First-principles data

Formula & Symmetry & Case & Theory & Remark & Result \\
\hline
KMg4Sb3 & R-3m & (0001) plane strained biaxially by +2% & r2SCAN & - & lowest ω_opt(Γ) (< 0 if imaginary) 49.68 1/cm \\
Na2GeN2 & I4/mmm & (100) plane strained biaxially by -0.75% & SOGGA & - & lowest ω_opt(Γ) (< 0 if imaginary) 93.94 1/cm \\
zinc-blende BeSe & F-43m & +3% shear, axes [001] and [110] & PBEsol & - & lowest ω_opt(Γ) (< 0 if imaginary) 500.4 1/cm; direction-averaged lattice contribution to the thermal conductivity at 300 K 106.3 W/m-K; isotropic average of the lattice thermal conductivity tensor at 300 K in the absence of isotopic disorder 253.4 W/m-K \\
CoNi5 & P4/mmm & under uniaxial strain of -1.6% in the [110] direction & r2SCAN & - & lowest ω_opt(Γ) (< 0 if imaginary) 109.0 1/cm \\
TiPtCu4 & F-43m & +3% shear, axes [110] and [001] & PET-OMat-S (machine-learned potential) & - & lowest ω_opt(Γ) (< 0 if imaginary) 67.00 1/cm \\
Ba2AgCuSb2 & P-6m2 & - & PBEsol & - & lowest ω_opt(Γ) (< 0 if imaginary) 57.33 1/cm \\
Cs2MgPbSe4 & I-42m & at the lattice parameters of Cs2MgPbTe4 & PET-OMAD-S (machine-learned potential) & - & lowest ω_opt(Γ) (< 0 if imaginary) 20.99 1/cm \\
Ru2CuAl9 & P-3m1 & - & HSE12s & - & lowest ω_opt(Γ) (< 0 if imaginary) 100.4 1/cm \\
Cu3Ti-type Cu3Sn & - & - & MACE-MPA-0 (machine-learned potential) & - & lowest ω_opt(Γ) (< 0 if imaginary) 83.12 1/cm \\
ordered AgIn0.5Ga0.5Te2 & I-4 & - & PBEsol & - & lowest ω_opt(Γ) (< 0 if imaginary) 30.68 1/cm; direction-averaged lattice contribution to the thermal conductivity at 300 K 2.519 W/m-K; κL perpendicular to c at 300 K 2.554 W/m-K; κL,c(300 K) 2.449 W/m-K; isotropic average of the lattice thermal conductivity tensor at 300 K in the absence of isotopic disorder 2.530 W/m-K \\
Ba3Ga4O9 & R-3m & - & PBEsol & - & lowest ω_opt(Γ) (< 0 if imaginary) -38.71 1/cm; one-third of the trace of the high-frequency dielectric tensor 4.846; static refractive index n(0) averaged over directions 2.201; double refraction (ne − no) 0.057 \\
ordered GeS0.2Se0.4Te0.4 & R3m & (0001) plane strained biaxially by +2% & r2SCAN & - & lowest ω_opt(Γ) (< 0 if imaginary) 31.69 1/cm \\
ScZr2MgN & P4/mmm & - & HISS & - & lowest ω_opt(Γ) (< 0 if imaginary) 198.8 1/cm \\
pyrochlore Lu2V2O7 & - & - & PBEsol & - & lowest ω_opt(Γ) (< 0 if imaginary) -309.5 1/cm \\
Y2CuO2 & I4/mmm & - & LDA & - & lowest ω_opt(Γ) (< 0 if imaginary) 76.07 1/cm \\
NaLaVO4 & P4/nmm & - & SevenNet-0 (machine-learned potential) & not the ground state & lowest ω_opt(Γ) (< 0 if imaginary) 60.27 1/cm \\